First-principles data

At the r2SCAN meta-GGA level, Ti at the Σ5 (001) twist grain boundary in fcc Ir (one solute atom per 0.74 nm²) (remark: not checked against measurements) shows a surface segregation energy from a substitutional site in bulk Ir, solute at its most stable site on either fracture surface (negative if bound) of -0.33 eV.